DFT results

B1 Ca1 Ni3 (space group P4mm)
functional: r2SCAN+rVV10
density of electronic states g(E) within roughly 0.2 eV on either side of the Fermi level: 0.490 states/eV per atom

O3 Sc1 Y1 (space group Imma), P = 15 GPa
functional: r2SCAN0
calculated minimum vertical band gap: 6.689 eV

Ti4C2SbTe (space group P-6m2), on the lattice of Hf4C2SbTe
functional: HSE06
density of electronic states g(E) within roughly 0.2 eV on either side of the Fermi level: 0.499 states/eV per atom

O1 Se1 Ti2 (space group P-62m)
functional: PBEsol
mean atomic volume: 13.4 Å^3/atom

Au2 Sb1 Sn1 (space group R-3m), -1.5% equibiaxial strain in (11-20)
functional: r2SCAN
unit-cell parameter c: 18.91 Å
density: 11.55 g/cm3
mean nearest-neighbor separation: 2.802 Å
shortest Sb–X distance (X in the first shell): 2.811 Å
longest Sb–neighbour distance in the first coordination sphere: 2.854 Å
perpendicular strain ε_⊥ along the (11-20) normal: 1.881 %

HfAuZn (space group P-6m2)
functional: PBEsol
remark: without LO-TO splitting
highest phonon wavenumber at q = 0 (without LO–TO splitting): 213 cm^-1

Co1 Ga1 Ge1 Ru1 (space group F-43m)
functional: AM05
mean atomic volume: 12.6 Å^3/atom

Cd2 Se3 Te2 Zn3 (space group R3m), -0.5% equibiaxial strain in (11-20)
functional: HISS+SOC
calculated minimum vertical band gap: 0.970 eV
E_strain: 0.430 meV per atom
average in-plane stress (tensile positive): -0.504 GPa

MoCuAl4 (space group I4/mmm), on the lattice of TiCuAl4
functional: OFR2
density of electronic states g(E) within roughly 0.2 eV on either side of the Fermi level: 0.157 states/eV per atom

Cd4 Mg1 S2 Se3 (space group R3m), -3% axial strain in the [0001] direction
functional: LDA
E_strain: 4.693 meV per atom
longitudinal stress in uniaxial tension (+) or compression (−): -1.868 GPa

Al1 As5 Ga1 In3 (space group Cm), constrained to the In3GaAlP5 lattice
functional: r2SCAN
remark: without LO-TO splitting
highest phonon wavenumber at q = 0 (without LO–TO splitting): 396 cm^-1

Ba2CaLaSb2 (space group P-4m2)
functional: WC
remark: doubtful: it includes the strain energy of another functional's geometry
formation enthalpy: -0.82 eV per atom

Mg1 Pb2 S3 (space group Immm)
functional: CAM-B3LYP
calculated minimum vertical band gap: 4.387 eV

Al6 As1 P5 (space group C222), +0.8% axial strain in the [010] direction
functional: PBEsol
remark: without LO-TO splitting
highest phonon wavenumber at q = 0 (without LO–TO splitting): 443 cm^-1

C1 Nb4 P1 Sb2 (space group P-3m1)
functional: r2SCAN
mean atomic volume: 17.4 Å^3/atom

Hg2 In2 Sr1 (space group I4/mmm), constrained to the SrHg2Al2 lattice
functional: r2SCAN
mean nearest-neighbor separation: 2.843 Å
⟨d_NN⟩ (In site, 4-fold coordination): 2.794 Å